First-principles data

[scalar-relativistic r2SCAN] isolated neutral Sr–Tc atom pair, energetically most favorable electronic state identified: highest occupied one-electron energy level at an internuclear separation of 0.7 Å = -3.78 eV, highest occupied one-electron energy level at an internuclear separation of 0.8 Å = -4.30 eV, highest occupied one-electron energy level at an internuclear separation of 0.9 Å = -5.00 eV, highest occupied one-electron energy level at an internuclear separation of 1 Å = -5.66 eV, highest occupied one-electron energy level at an internuclear separation of 1.1 Å = -5.09 eV, highest occupied one-electron energy level at an internuclear separation of 1.2 Å = -4.75 eV
[scalar-relativistic r2SCAN] isolated neutral N–S atom pair, energetically most favorable electronic state identified: highest occupied one-electron energy level at an internuclear separation of 0.1 Å = -2.78 eV, highest occupied one-electron energy level at an internuclear separation of 0.125 Å = -2.81 eV, highest occupied one-electron energy level at an internuclear separation of 0.15 Å = -2.86 eV, highest occupied one-electron energy level at an internuclear separation of 0.2 Å = -2.05 eV, highest occupied one-electron energy level at an internuclear separation of 0.25 Å = -3.33 eV, highest occupied one-electron energy level at an internuclear separation of 0.3 Å = -3.81 eV
[scalar-relativistic r2SCAN] an isolated pair of neutral Li and Mo atoms, lowest electronic state found: highest occupied one-electron energy level at an internuclear separation of 0.8 Å = -5.05 eV, highest occupied one-electron energy level at an internuclear separation of 0.9 Å = -4.88 eV, highest occupied one-electron energy level at an internuclear separation of 1 Å = -4.70 eV, highest occupied one-electron energy level at an internuclear separation of 1.1 Å = -3.51 eV, highest occupied one-electron energy level at an internuclear separation of 1.2 Å = -3.56 eV, highest occupied one-electron energy level at an internuclear separation of 1.3 Å = -3.59 eV
[scalar-relativistic r2SCAN] isolated neutral K–Au atom pair, energetically most favorable electronic state identified: highest occupied one-electron energy level at an internuclear separation of 2.2 Å = -4.41 eV, highest occupied one-electron energy level at an internuclear separation of 2.4 Å = -4.44 eV
[scalar-relativistic r2SCAN] isolated neutral Se–Kr atom pair, energetically most favorable electronic state identified: highest occupied one-electron energy level at an internuclear separation of 3.5 Å = -5.91 eV
[scalar-relativistic r2SCAN] isolated neutral He–Na atom pair, energetically most favorable electronic state identified: highest occupied one-electron energy level at an internuclear separation of 1.2 Å = -2.69 eV, highest occupied one-electron energy level at an internuclear separation of 1.3 Å = -2.68 eV, highest occupied one-electron energy level at an internuclear separation of 1.4 Å = -2.68 eV, highest occupied one-electron energy level at an internuclear separation of 1.5 Å = -2.69 eV, highest occupied one-electron energy level at an internuclear separation of 1.6 Å = -2.70 eV, highest occupied one-electron energy level at an internuclear separation of 1.8 Å = -2.74 eV
[scalar-relativistic r2SCAN] single gas-phase pair of neutral Se atoms, energetically most favorable electronic state identified: highest occupied one-electron energy level at an internuclear separation of 2 Å = -5.59 eV
[scalar-relativistic r2SCAN] an isolated pair of neutral Co and Lu atoms, lowest electronic state found: highest occupied one-electron energy level at an internuclear separation of 1.3 Å = -3.56 eV, highest occupied one-electron energy level at an internuclear separation of 1.4 Å = -3.69 eV, highest occupied one-electron energy level at an internuclear separation of 1.5 Å = -3.82 eV, highest occupied one-electron energy level at an internuclear separation of 1.6 Å = -3.96 eV, highest occupied one-electron energy level at an internuclear separation of 1.8 Å = -3.60 eV, highest occupied one-electron energy level at an internuclear separation of 2 Å = -3.55 eV
[scalar-relativistic r2SCAN] an isolated pair of neutral K and Sn atoms, lowest electronic state found: highest occupied one-electron energy level at an internuclear separation of 0.6 Å = -3.00 eV, highest occupied one-electron energy level at an internuclear separation of 0.7 Å = -3.66 eV, highest occupied one-electron energy level at an internuclear separation of 0.8 Å = -3.10 eV, highest occupied one-electron energy level at an internuclear separation of 0.9 Å = -2.50 eV, highest occupied one-electron energy level at an internuclear separation of 1 Å = -3.36 eV, highest occupied one-electron energy level at an internuclear separation of 1.1 Å = -3.28 eV
[scalar-relativistic r2SCAN] an isolated pair of neutral Cl and Ga atoms, lowest electronic state found: highest occupied one-electron energy level at an internuclear separation of 1.8 Å = -5.97 eV, highest occupied one-electron energy level at an internuclear separation of 2 Å = -6.47 eV
[scalar-relativistic r2SCAN] isolated neutral Li–Fe atom pair, energetically most favorable electronic state identified: highest occupied one-electron energy level at an internuclear separation of 0.07 Å = -3.86 eV, highest occupied one-electron energy level at an internuclear separation of 0.1 Å = -3.05 eV, highest occupied one-electron energy level at an internuclear separation of 0.125 Å = -5.22 eV, highest occupied one-electron energy level at an internuclear separation of 0.15 Å = -5.23 eV, highest occupied one-electron energy level at an internuclear separation of 0.2 Å = -5.25 eV, highest occupied one-electron energy level at an internuclear separation of 0.25 Å = -5.27 eV
[scalar-relativistic r2SCAN] isolated neutral Ga–As atom pair, energetically most favorable electronic state identified: highest occupied one-electron energy level at an internuclear separation of 0.6 Å = -2.41 eV, highest occupied one-electron energy level at an internuclear separation of 0.7 Å = -2.24 eV, highest occupied one-electron energy level at an internuclear separation of 0.8 Å = -6.99 eV, highest occupied one-electron energy level at an internuclear separation of 0.9 Å = -7.52 eV, highest occupied one-electron energy level at an internuclear separation of 1 Å = -7.77 eV, highest occupied one-electron energy level at an internuclear separation of 1.1 Å = -7.51 eV
[scalar-relativistic r2SCAN] isolated neutral Lu–Ir atom pair, energetically most favorable electronic state identified: highest occupied one-electron energy level at an internuclear separation of 1.6 Å = -3.78 eV, highest occupied one-electron energy level at an internuclear separation of 1.8 Å = -4.38 eV, highest occupied one-electron energy level at an internuclear separation of 2 Å = -4.12 eV
[scalar-relativistic r2SCAN] an isolated pair of neutral Ta and Au atoms, lowest electronic state found: highest occupied one-electron energy level at an internuclear separation of 0.45 Å = -3.74 eV, highest occupied one-electron energy level at an internuclear separation of 0.5 Å = -3.50 eV, highest occupied one-electron energy level at an internuclear separation of 0.6 Å = -3.75 eV, highest occupied one-electron energy level at an internuclear separation of 0.7 Å = -4.03 eV, highest occupied one-electron energy level at an internuclear separation of 0.8 Å = -4.61 eV, highest occupied one-electron energy level at an internuclear separation of 0.9 Å = -4.60 eV
[scalar-relativistic r2SCAN] isolated neutral O–Re atom pair, energetically most favorable electronic state identified: highest occupied one-electron energy level at an internuclear separation of 0.5 Å = -2.87 eV, highest occupied one-electron energy level at an internuclear separation of 0.6 Å = -2.87 eV, highest occupied one-electron energy level at an internuclear separation of 0.7 Å = -3.39 eV, highest occupied one-electron energy level at an internuclear separation of 0.8 Å = -3.71 eV, highest occupied one-electron energy level at an internuclear separation of 0.9 Å = -3.78 eV, highest occupied one-electron energy level at an internuclear separation of 1 Å = -4.33 eV
[scalar-relativistic r2SCAN] an isolated pair of neutral Ti and Zn atoms, lowest electronic state found: highest occupied one-electron energy level at an internuclear separation of 0.2 Å = -3.93 eV, highest occupied one-electron energy level at an internuclear separation of 0.25 Å = -5.60 eV, highest occupied one-electron energy level at an internuclear separation of 0.3 Å = -5.69 eV, highest occupied one-electron energy level at an internuclear separation of 0.35 Å = -4.17 eV, highest occupied one-electron energy level at an internuclear separation of 0.4 Å = -4.50 eV, highest occupied one-electron energy level at an internuclear separation of 0.45 Å = -5.29 eV
[scalar-relativistic r2SCAN] isolated neutral Al–Mo atom pair, energetically most favorable electronic state identified: highest occupied one-electron energy level at an internuclear separation of 0.5 Å = -4.32 eV, highest occupied one-electron energy level at an internuclear separation of 0.6 Å = -3.72 eV, highest occupied one-electron energy level at an internuclear separation of 0.7 Å = -3.79 eV, highest occupied one-electron energy level at an internuclear separation of 0.8 Å = -3.48 eV, highest occupied one-electron energy level at an internuclear separation of 0.9 Å = -3.81 eV, highest occupied one-electron energy level at an internuclear separation of 1 Å = -4.23 eV
[scalar-relativistic r2SCAN] isolated neutral S–Hf atom pair, energetically most favorable electronic state identified: highest occupied one-electron energy level at an internuclear separation of 1.2 Å = -3.61 eV, highest occupied one-electron energy level at an internuclear separation of 1.3 Å = -3.87 eV, highest occupied one-electron energy level at an internuclear separation of 1.4 Å = -4.51 eV, highest occupied one-electron energy level at an internuclear separation of 1.5 Å = -4.53 eV, highest occupied one-electron energy level at an internuclear separation of 1.6 Å = -4.53 eV, highest occupied one-electron energy level at an internuclear separation of 1.8 Å = -4.70 eV
[scalar-relativistic r2SCAN] isolated neutral Al–Sc atom pair, energetically most favorable electronic state identified: highest occupied one-electron energy level at an internuclear separation of 0.45 Å = -6.16 eV, highest occupied one-electron energy level at an internuclear separation of 0.5 Å = -5.93 eV, highest occupied one-electron energy level at an internuclear separation of 0.6 Å = -4.84 eV, highest occupied one-electron energy level at an internuclear separation of 0.7 Å = -3.71 eV, highest occupied one-electron energy level at an internuclear separation of 0.8 Å = -2.82 eV, highest occupied one-electron energy level at an internuclear separation of 0.9 Å = -3.36 eV
[scalar-relativistic r2SCAN] isolated neutral Ca–Rh atom pair, energetically most favorable electronic state identified: highest occupied one-electron energy level at an internuclear separation of 0.6 Å = -2.13 eV, highest occupied one-electron energy level at an internuclear separation of 0.7 Å = -3.17 eV, highest occupied one-electron energy level at an internuclear separation of 0.8 Å = -3.38 eV, highest occupied one-electron energy level at an internuclear separation of 0.9 Å = -3.31 eV, highest occupied one-electron energy level at an internuclear separation of 1 Å = -3.27 eV, highest occupied one-electron energy level at an internuclear separation of 1.1 Å = -3.18 eV
[scalar-relativistic r2SCAN] isolated neutral Al–P atom pair, energetically most favorable electronic state identified: highest occupied one-electron energy level at an internuclear separation of 0.4 Å = -4.73 eV, highest occupied one-electron energy level at an internuclear separation of 0.45 Å = -5.06 eV, highest occupied one-electron energy level at an internuclear separation of 0.5 Å = -6.04 eV, highest occupied one-electron energy level at an internuclear separation of 0.6 Å = -6.72 eV, highest occupied one-electron energy level at an internuclear separation of 0.7 Å = -6.89 eV, highest occupied one-electron energy level at an internuclear separation of 0.8 Å = -6.86 eV
[scalar-relativistic r2SCAN] isolated neutral Ca–Bi atom pair, energetically most favorable electronic state identified: highest occupied one-electron energy level at an internuclear separation of 0.3 Å = -4.06 eV, highest occupied one-electron energy level at an internuclear separation of 0.35 Å = -4.32 eV, highest occupied one-electron energy level at an internuclear separation of 0.4 Å = -2.82 eV, highest occupied one-electron energy level at an internuclear separation of 0.45 Å = -2.78 eV, highest occupied one-electron energy level at an internuclear separation of 0.5 Å = -2.81 eV, highest occupied one-electron energy level at an internuclear separation of 0.6 Å = -3.05 eV
[scalar-relativistic r2SCAN] isolated neutral Ar–Mo atom pair, energetically most favorable electronic state identified: highest occupied one-electron energy level at an internuclear separation of 2 Å = -2.94 eV, highest occupied one-electron energy level at an internuclear separation of 2.2 Å = -3.25 eV, highest occupied one-electron energy level at an internuclear separation of 2.4 Å = -3.58 eV, highest occupied one-electron energy level at an internuclear separation of 2.6 Å = -3.89 eV, highest occupied one-electron energy level at an internuclear separation of 2.8 Å = -4.15 eV, highest occupied one-electron energy level at an internuclear separation of 3 Å = -4.36 eV
[scalar-relativistic r2SCAN] an isolated pair of neutral O and I atoms, lowest electronic state found: highest occupied one-electron energy level at an internuclear separation of 0.5 Å = -3.51 eV, highest occupied one-electron energy level at an internuclear separation of 0.6 Å = -3.18 eV, highest occupied one-electron energy level at an internuclear separation of 0.7 Å = -2.87 eV, highest occupied one-electron energy level at an internuclear separation of 0.8 Å = -4.51 eV, highest occupied one-electron energy level at an internuclear separation of 0.9 Å = -4.79 eV, highest occupied one-electron energy level at an internuclear separation of 1 Å = -4.50 eV
[scalar-relativistic r2SCAN] isolated neutral S–Pt atom pair, energetically most favorable electronic state identified: highest occupied one-electron energy level at an internuclear separation of 1.3 Å = -5.43 eV, highest occupied one-electron energy level at an internuclear separation of 1.4 Å = -5.43 eV, highest occupied one-electron energy level at an internuclear separation of 1.5 Å = -5.52 eV, highest occupied one-electron energy level at an internuclear separation of 1.6 Å = -5.67 eV, highest occupied one-electron energy level at an internuclear separation of 1.8 Å = -6.03 eV, highest occupied one-electron energy level at an internuclear separation of 2 Å = -6.37 eV
[scalar-relativistic r2SCAN] isolated neutral Be–Cs atom pair, energetically most favorable electronic state identified: highest occupied one-electron energy level at an internuclear separation of 2.6 Å = -2.08 eV, highest occupied one-electron energy level at an internuclear separation of 2.8 Å = -1.93 eV, highest occupied one-electron energy level at an internuclear separation of 3 Å = -1.80 eV, highest occupied one-electron energy level at an internuclear separation of 3.25 Å = -2.26 eV
[scalar-relativistic r2SCAN] an isolated pair of neutral Ge and Ru atoms, lowest electronic state found: highest occupied one-electron energy level at an internuclear separation of 0.7 Å = -4.38 eV, highest occupied one-electron energy level at an internuclear separation of 0.8 Å = -4.32 eV, highest occupied one-electron energy level at an internuclear separation of 0.9 Å = -4.21 eV, highest occupied one-electron energy level at an internuclear separation of 1 Å = -4.14 eV, highest occupied one-electron energy level at an internuclear separation of 1.1 Å = -3.93 eV, highest occupied one-electron energy level at an internuclear separation of 1.2 Å = -3.62 eV
[scalar-relativistic r2SCAN] isolated neutral C–Ne atom pair, energetically most favorable electronic state identified: highest occupied one-electron energy level at an internuclear separation of 0.7 Å = -2.61 eV, highest occupied one-electron energy level at an internuclear separation of 0.8 Å = -2.92 eV, highest occupied one-electron energy level at an internuclear separation of 0.9 Å = -3.51 eV, highest occupied one-electron energy level at an internuclear separation of 1 Å = -4.09 eV, highest occupied one-electron energy level at an internuclear separation of 1.1 Å = -4.56 eV, highest occupied one-electron energy level at an internuclear separation of 1.2 Å = -4.92 eV
[scalar-relativistic r2SCAN] an isolated pair of neutral Zn and Zr atoms, lowest electronic state found: highest occupied one-electron energy level at an internuclear separation of 0.3 Å = -3.56 eV, highest occupied one-electron energy level at an internuclear separation of 0.35 Å = -3.94 eV, highest occupied one-electron energy level at an internuclear separation of 0.4 Å = -2.29 eV, highest occupied one-electron energy level at an internuclear separation of 0.45 Å = -3.65 eV, highest occupied one-electron energy level at an internuclear separation of 0.5 Å = -4.24 eV, highest occupied one-electron energy level at an internuclear separation of 0.6 Å = -4.36 eV
[scalar-relativistic r2SCAN] an isolated pair of neutral H and Rb atoms, lowest electronic state found: highest occupied one-electron energy level at an internuclear separation of 0.05 Å = -3.55 eV, highest occupied one-electron energy level at an internuclear separation of 0.07 Å = -3.55 eV, highest occupied one-electron energy level at an internuclear separation of 0.1 Å = -3.54 eV, highest occupied one-electron energy level at an internuclear separation of 0.125 Å = -3.53 eV, highest occupied one-electron energy level at an internuclear separation of 0.15 Å = -3.51 eV, highest occupied one-electron energy level at an internuclear separation of 0.2 Å = -3.51 eV
[scalar-relativistic r2SCAN] isolated neutral Al–Co atom pair, energetically most favorable electronic state identified: highest occupied one-electron energy level at an internuclear separation of 1 Å = -3.43 eV, highest occupied one-electron energy level at an internuclear separation of 1.1 Å = -3.68 eV, highest occupied one-electron energy level at an internuclear separation of 1.2 Å = -3.57 eV, highest occupied one-electron energy level at an internuclear separation of 1.3 Å = -2.98 eV, highest occupied one-electron energy level at an internuclear separation of 1.4 Å = -4.04 eV, highest occupied one-electron energy level at an internuclear separation of 1.5 Å = -4.18 eV
[scalar-relativistic r2SCAN] isolated neutral Rb–Zr atom pair, energetically most favorable electronic state identified: highest occupied one-electron energy level at an internuclear separation of 0.3 Å = -4.16 eV, highest occupied one-electron energy level at an internuclear separation of 0.35 Å = -3.87 eV, highest occupied one-electron energy level at an internuclear separation of 0.4 Å = -4.20 eV, highest occupied one-electron energy level at an internuclear separation of 0.45 Å = -5.64 eV, highest occupied one-electron energy level at an internuclear separation of 0.5 Å = -4.86 eV, highest occupied one-electron energy level at an internuclear separation of 0.6 Å = -4.13 eV